C_3≡C• near the diamond(111) interface with SiO2, 0.7 Å into the diamond from interface 2, total charge 0, reaction: C• + H2 → C-H + H by r²SCAN (remark: one path at one site in one model; not checked against measurements) → activation energy of the forward reaction 0.46 eV, ETS − EFS 0.42 eV, ΔE_rxn 0.03 eV
oxygen vacancy (V_O) in the vicinity of the HfO2/Si(001) interface, 6.5 Å into the amorphous HfO2 from interface 1, the upper (001) face of Si against HfO2, total charge 0, reaction: the O vacancy + H2 → 2 H on its cations by r²SCAN (remark: one path at one site in one model; the start was held apart, and is no minimum; the H2 is bound to the site; a doubtful saddle; no saddle lies above both ends; not checked against measurements) → activation energy of the forward reaction 0.00 eV
normal Al-O bond in the near-interface region of Al2O3 on As-terminated GaAs(001), 2.7 Å into the amorphous Al2O3 from interface 1, the upper As-terminated (001) face of GaAs against Al2O3, total charge 0, reaction: Al-O + H2 → Al-H + H-O by HSE06 (remark: one path at one site in one model; the bonds that change differ from those named; not checked against measurements) → activation energy of the forward reaction 0.93 eV, ETS − EFS 0.75 eV, ΔE_rxn 0.18 eV
a Si dangling bond (backed by three O) near the interface of SiO2 on Si(110), 4.3 Å into the amorphous SiO2 from interface 2, total charge 0, reaction: Si-H + HCl → Si-Cl + H2 by HISS (remark: one path at one site in one model; the reactants have a lower arrangement; not checked against measurements) → activation energy of the forward reaction 1.20 eV, ΔE_rxn -1.50 eV
N(Ga)2(Al) dangling-bond defect near the interfaces of SiO2 with the polar faces of Al0.25Ga0.75N, 0.8 Å into the Al0.25Ga0.75N from interface 2, the N face, (000-1), of Al0.25Ga0.75N against SiO2, total charge 0, reaction: N-H → bare N + H on a nearby anion by HSE06 (remark: one path at one site in one model; not checked against measurements) → activation energy of the forward reaction 1.40 eV, ETS − EFS 0.19 eV, ΔE_rxn 1.21 eV
a regular O atom near the interface of SiO2 on Si0.75Ge0.25(001) strained to Si, 0.5 Å into the amorphous SiO2 from interface 2, total charge +1, reaction: H in a bond of the channel → H on the interface's O by HSE06 (remark: one path at one site in one model; an end point may not be fully relaxed; more than one step, with one saddle converged; the reactants have a lower arrangement; not checked against measurements) → activation energy of the forward reaction 1.29 eV
dangling bond of Si3≡C• type near the Al2O3/4H-SiC(0001) interface, 0.9 Å into the 4H-SiC from interface 2, the C face, (000-1), of 4H-SiC against Al2O3, total charge 0, reaction: C-H → bare C + H on a nearby anion by HSE06 (remark: one path at one site in one model; a higher saddle may be missing; this method missed its lab check) → activation energy of the forward reaction 3.90 eV, ETS − EFS 0.83 eV
a Si dangling bond (backed by two Si and one O) near the interface of HfSiO4 on Si(001), 0.7 Å into the Si from interface 1, the upper (001) face of Si against HfSiO4, total charge 0, reaction: Si-H + HF → Si-F + H2 by HISS (remark: one path at one site in one model; not checked against measurements) → activation energy of the forward reaction 0.64 eV, ETS − EFS 1.67 eV, ΔE_rxn -1.04 eV